Sr2TaO3N (#84) was studied in r2SCANh, where its average volume per atom equals 14.7 A^3/atom.